Task: estimate the r2SCAN result for the Lomer dislocation in cubic cadmium telluride in F-43m (b = 1/2⟨110⟩, line direction ⟨110⟩, slip plane (001), lowest-energy core found, periodic dislocation dipole, core separation 23 Å) (remark: not checked against measurements; the crystal between the cell's cores is strongly sheared).
Answer: (ΔV/V_bulk)_min of the atomic Voronoi cells at the Te core -7.5 % and max[(V_Voronoi − V_bulk)/V_bulk] over atoms at the Te core 16.4 %

Q: What does r2SCAN give for the undissociated screw dislocation in cubic germanium in Fd-3m (Burgers vector 1/2⟨110⟩, line along ⟨110⟩, core structure: shuffle set, in the middle of a six-membered ring, dipole array with cores 19 Å apart) (remark: not checked against measurements)?
A: The minimum Voronoi atomic volume deviation from the bulk value in the core region is -1.6 % and the max[(V_Voronoi − V_bulk)/V_bulk] over core atoms is 1.5 %.

Q: What does r2SCAN give for the basal-plane full screw dislocation in hexagonal indium nitride in P6_3mc (Burgers vector 1/3⟨11-20⟩, line along ⟨11-20⟩, core structure: shuffle set, in the middle of a six-membered ring, dipole array with cores 17 Å apart) (remark: not checked against measurements)?
A: The minimum Voronoi atomic volume deviation from the bulk value in the core region is -2.2 % and the max[(V_Voronoi − V_bulk)/V_bulk] over core atoms is 2.0 %.